With GW (G0W0 from PBE), we obtain for layered LiNbO2 a computed band gap of 2.43 eV.

Calculations on monoclinic TaMo2ReS8 in P2/m (under an applied pressure of 1.5 GPa) with DFT-LDA yield a computed band gap of 0.00 eV.

With HSE06@PBE, we obtain for orthorhombic ordered Cd0.5Zn0.5Se0.75Te0.25 in Pmm2 (shear strain of +3.6% between the [001] and [010] directions) a computed band gap of 1.12 eV.

Calculations on Ga2PSb in P-4m2 (+0.5% biaxial strain in the (001) plane) with PBE0 yield a computed band gap of 1.56 eV.